Simulation summary

When the point defect P_Se in KCuSe in P63/mmc (sublattice concentration 1/8) is calculated with B3PW91, the calculated gap between filled and empty levels is 0.000 eV.